{"compound": "ZrIrCo4", "space_group": "F-43m, No. 216", "method": "HSE06", "density of states within about 0.2 eV of the Fermi level [states/eV per atom]": 0.578, "spin polarisation near the Fermi level [%]": -18.59, "largest spin moment on one atom [μB]": 2.141}
{"compound": "ScPd2Sb", "space_group": "Immm, No. 71", "method": "PBEsol+SOC", "density of states within about 0.4 eV of the Fermi level [states/eV per atom]": 0.283, "energy relative to the Fm-3m structure [meV/atom]": -13.16}